First-principles data

Calculations on the (10-10) surface plane of V2Ti3Si3 (P63/mcm) with DFT (r2SCAN) yield a specific surface energy of 2.53 J/m^2. With DFT (r2SCAN), we obtain for the (010) surface of Na10LiAl11O22 (Cm) a specific surface energy of 1.35 J/m^2.